Simulation summary

Calculations on V substituting for W in Al2WO6 (space group P42/mnm) (1 in 4) with DFT (r2SCAN) (remark: doubtful) yield a substitution energy of 1.89 eV.
Calculations on the point defect Al$_{Si}$ in Ge$_{8}$SiC (space group No. 44) (1 in 5) with SevenNet-0 (machine-learned potential) (remark: doubtful: it relaxed to a cell whose proportions differ from the given one's by over 8%) yield a substitution energy of 0.10 eV.
With DFT (r2SCAN), we obtain for the point defect Te$_{Se}$ (site 1 of 7) in a sheet of In$_{2}$Ga$_{6}$Se$_{7}$S (1 in 14) a substitution energy of 0.57 eV.
With HSE06+D3(BJ), we obtain for the point defect In$_{Sn}$ (site 5 of 5) in Sn$_{5}$S$_{9}$Se (space group No. 156) (1 in 15) (remark: doubtful: the run may have ended in a false, metastable or unconverged electronic or spin state) a substitution energy of 1.14 eV.